Simulation summary

* rhombohedral lanthanum aluminate [No. 167], La-site Sr complexed with Al-site Si (Sr_La–Si_Al), charge 0, C1 symmetry: PBEsol at r2SCAN's lattice mean Si–O distance (defect Si to 6 O neighbours) 1.819 angstrom